DFT results

When Fm-3m NbN(100) on Pm-3m SrTiO3(100) is calculated with r²SCAN+rVV10, the shortest nearest-neighbor distance across the interface is 2.08 Å and the interface dipole potential is -0.629 eV.
When Fm-3m Pt(100) on Pca21 CoAsS(010) is calculated with r²SCAN+rVV10, the shortest nearest-neighbor distance across the interface is 2.23 Å and the interface dipole potential is 0.507 eV.
We ran r²SCAN+rVV10 on Fd-3m Si (111) deposited on Fm-3m CaF$_{2}$ (111) and found that its shortest nearest-neighbor distance across the interface is 3.36 Å.
When P4/mmm FePd (001) deposited on F-43m GaP (100), coincidence cell 2 is calculated with r²SCAN+rVV10, the shortest nearest-neighbor distance across the interface is 2.17 Å and the interface dipole potential is -1.47 eV.